First-principles data

PBEsol predicts that K2GeCl6 [#87] (remark: doubtful: the result may have an error that comes from the set-up or the analysis) has a calculated width of the largest electronic gap close to EF of 2.560 eV. r2SCAN predicts that neutral V(Zn) (site 3 of 3) in Zn6Fe6Hf [#12] (calculated in a cell of 26 atoms) has a density of states within about 0.4 eV of the Fermi energy of 0.610 states/eV per atom, a spin polarisation of the electronic states near the Fermi level of -34.03 %, a cell spin magnetic moment of 27.27 Bohr magnetons and a largest local magnetic moment (spin contribution) of 2.737 Bohr magnetons. PBEsol gives Ba3GeO [#221] a K0 of 42 GPa. PBEsol predicts that Cu8Ag(10-11) [#148] (3.8 Å thin film) has a density of states within about 0.2 eV of the Fermi energy of 0.322 states/eV per atom. optB88-vdW predicts that IrLaSb [#189] has a calculated energy gap of 0.00 eV. r2SCAN predicts that a film with its surfaces parallel to the (101) planes of YMg5 (~13 Å slab cut parallel to {301} of the tetragonal parent structure, with Ag occupying the outermost Mg sites) has a density of states within about 0.2 eV of the Fermi energy of 0.620 states/eV per atom. rev-vdW-DF2 predicts that neutral V(Sb) in IrSc6Sb2 [#157] (27-atom host supercell, chemical potentials taken from the elemental phases) (remark: doubtful: it includes the strain energy of another functional's geometry) has an E_f of 3.72 eV. r2SCAN predicts that O(C) (site 3 of 3) in 6H-silicon carbide [#186] (on 1 of 24 sublattice sites) (remark: doubtful: the cell, or its vacuum, may be too small for this result) has a mean dopant–neighbour distance over the 4 closest atoms of 2.145 Å. PBEsol predicts that Ta(Mo) in Mo2VTiO10 [#75] (on 1 of 4 sublattice sites) has a cell spin magnetic moment of 0.997 Bohr magnetons and a largest local magnetic moment (spin contribution) of 0.379 Bohr magnetons. HSE06 gives In substituting for Si (5-fold site) in Ca2Pt4GaSi3 [C222] (1 in 9) a density of states within about 0.4 eV of the Fermi energy of 0.339 states/eV per atom. HSE06 gives Ba2In2O5 (barium indate) [#12] a D_calc of 6.263 g/cm^3, a mean NN distance of 2.197 Å, a unit-cell parameter a of 11.88 Å, a b lattice parameter of 4.318 Å, a unit cell dimension c of 6.370 Å and a β angle of the conventional unit cell of 108.5 °. PET-OMat-S (machine-learned potential) predicts that Zn4Rh2Y [#136] has an elastic stiffness constant C44 of 18.71 GPa, a Hill-averaged Poisson ratio of 0.412, a polycrystalline P-wave velocity of 4.092 km s⁻¹, a polycrystalline shear wave velocity of 1.583 km s⁻¹ and a Debye temperature from elastic constants of 208.7 K. optB88-vdW predicts that a neutral Mg vacancy (10-fold site) in Ba2Mg6Ge3 [P31m] (33-atom cell) has a density of states within about 0.4 eV of the Fermi energy of 0.366 states/eV per atom. B3PW91 gives Ba(Cs) (8-fold site) in MnCs3H5 [#140] (on 1 of 12 sublattice sites) a calculated width of the largest electronic gap close to EF of 2.579 eV, a cell spin magnetic moment of 19 Bohr magnetons and a largest local magnetic moment (spin contribution) of 4.369 Bohr magnetons. LDA gives Al4Mo(100) [#87] (6.5 Å thin film) an electron work function of 4.72 eV. SevenNet-0 (machine-learned potential) gives In4LaSr3 [#123] an atomic volume of 33.0 A^3/atom. r2SCAN+rVV10 predicts that Hf(V) in Co5V4Sb5 [#82] (on 1 of 8 sublattice sites) has a ΔE_sub of -0.28 eV. r2SCAN gives FeTlSe2(100) [#12] (5.1 Å thin film) a magnetization M of 0.74 Bohr magnetons per atom. PBEsol gives V substituting for W in WGe2 [I4/mmm] (1 in 9) a density of states within about 0.4 eV of the Fermi energy of 0.298 states/eV per atom. PBEsol predicts that Cr(Nb) in 2H-niobium diselenide (on 1 of 8 sublattice sites) (remark: doubtful: it includes the strain energy of another functional's geometry) has a ΔE_sub of 1.67 eV. r2SCAN predicts that N(O) (site 7 of 9) in NbTiO4 [#8] (with 4.17% nitrogen) (remark: doubtful: the result may have an error that comes from the set-up or the analysis) has a density of states within about 0.4 eV of the Fermi energy of 0.347 states/eV per atom. r2SCAN+D4 predicts that Bi(Te) (site 4 of 7) in ZnHg4Cd2Te7 [#8] (on 1 of 21 sublattice sites) has a ΔE_sub of 2.06 eV. r2SCAN+rVV10 gives a neutral F vacancy in MnHfF6 [Fm-3m] (32-atom cell, from the pure elements) (remark: doubtful: it includes the strain energy of another functional's geometry) an E_f of 6.66 eV. r2SCAN predicts that IrFe7(100) [#139] (8.0 Å thin film) has a density of states within about 0.2 eV of the Fermi energy of 0.725 states/eV per atom and a largest local magnetic moment (spin contribution) of 3.102 Bohr magnetons.